First-principles data

With r2SCAN+rVV10, we obtain for C2H5NaO6P2Zn (P21/c) a me* (DOS) of 0.71 m_e, a conduction-band effective DOS at 300 K of 1.5e+19 cm⁻³, an energy separation between the two lowest conduction bands of 0.18 eV, a hole eff. mass of 3.7 m_e, a hole density-of-states effective mass of 3.8 m_e and a Nv at 300 K of 1.9e+20 cm⁻³. With DFT (r2SCAN), we obtain for KRhTeO6 (P312) a me* (DOS) of 12 m_e, a conduction-band effective DOS at 300 K of 1e+21 cm⁻³, a splitting between the lowest CB and the next like-spin CB of 0.08 eV, a hole eff. mass of 6.3 m_e, a hole density-of-states effective mass of 5.5 m_e and a Nv at 300 K of 3.2e+20 cm⁻³. With r2SCAN+rVV10, we obtain for Ce2OBr3 (C2/m) a me* (DOS) of 18 m_e, a conduction-band effective DOS at 300 K of 1.9e+21 cm⁻³, a splitting between the lowest CB and the next like-spin CB of 0.01 eV, an energy separation to the opposite-spin conduction band minimum of 0.22 eV, a hole eff. mass of 6.8 m_e and a hole density-of-states effective mass of 5.7 m_e. Calculations on RbAgNpTe3 (Cmcm) with r2SCAN+rVV10 yield a me* (DOS) of 11 m_e, a conduction-band effective DOS at 300 K of 8.9e+20 cm⁻³, a splitting between the lowest CB and the next like-spin CB of 0.00 eV, a hole eff. mass of 1.7 m_e, a hole density-of-states effective mass of 3.7 m_e and a Nv at 300 K of 1.8e+20 cm⁻³. Calculations on K2Sc2ZrS6 (C2/m) with r2SCAN+rVV10 yield a me* (DOS) of 2.1 m_e, a conduction-band effective DOS at 300 K of 7.8e+19 cm⁻³, an energy separation between the two lowest conduction bands of 0.29 eV, a hole eff. mass of 0.69 m_e, a hole density-of-states effective mass of 1.8 m_e and a Nv at 300 K of 6.2e+19 cm⁻³. Calculations on TlInGeCl6 (P312) with r2SCAN+rVV10 yield a me* (DOS) of 1.8 m_e, a conduction-band effective DOS at 300 K of 6.2e+19 cm⁻³, an energy separation between the two lowest conduction bands of 1.04 eV, a hole eff. mass of 2.5 m_e, a hole density-of-states effective mass of 2.4 m_e and a Nv at 300 K of 9.6e+19 cm⁻³. With r2SCAN+U, we obtain for MnV(PO4)2 (P1) a me* (DOS) of 16 m_e, a conduction-band effective DOS at 300 K of 1.5e+21 cm⁻³, a splitting between the lowest CB and the next like-spin CB of 0.03 eV, a hole density-of-states effective mass of 15 m_e, a Nv at 300 K of 1.5e+21 cm⁻³ and an energy offset ΔE to the next same-spin valence band of 0.20 eV. With r2SCAN+rVV10, we obtain for CsPb2NpCl8 (P-1) a me* (DOS) of 0.75 m_e, a conduction-band effective DOS at 300 K of 1.6e+19 cm⁻³, a splitting between the lowest CB and the next like-spin CB of 0.15 eV, an energy separation to the opposite-spin conduction band minimum of 0.03 eV, a hole eff. mass of 15 m_e and a hole density-of-states effective mass of 11 m_e. With DFT (r2SCAN), we obtain for Na3IrF6 (P2_1/c) a me* (DOS) of 9.9 m_e, a conduction-band effective DOS at 300 K of 7.8e+20 cm⁻³, an energy separation between the two lowest conduction bands of 0.00 eV, a hole density-of-states effective mass of 29 m_e, a Nv at 300 K of 3.8e+21 cm⁻³ and an E(VB) − E(VB−1) of 0.00 eV. With r2SCAN+rVV10, we obtain for ZnSb2H4F16 (P-1) a me* (DOS) of 0.80 m_e, a conduction-band effective DOS at 300 K of 1.8e+19 cm⁻³, an energy separation between the two lowest conduction bands of 0.92 eV, a hole eff. mass of 18 m_e, a hole density-of-states effective mass of 18 m_e and a Nv at 300 K of 1.9e+21 cm⁻³. With r2SCAN+rVV10, we obtain for KPdPSe4 (I4/mcm) a me* (DOS) of 1.1 m_e, a conduction-band effective DOS at 300 K of 2.9e+19 cm⁻³, an energy separation between the two lowest conduction bands of 0.59 eV, a hole eff. mass of 1.6 m_e, a hole density-of-states effective mass of 1.5 m_e and a Nv at 300 K of 4.7e+19 cm⁻³. Calculations on VBr3 (C2/c) with r2SCAN+U+rVV10 yield a me* (DOS) of 23 m_e, a conduction-band effective DOS at 300 K of 2.8e+21 cm⁻³, a splitting between the lowest CB and the next like-spin CB of 0.00 eV, a hole eff. mass of 5.3 m_e, a hole density-of-states effective mass of 7.5 m_e and a Nv at 300 K of 5.1e+20 cm⁻³.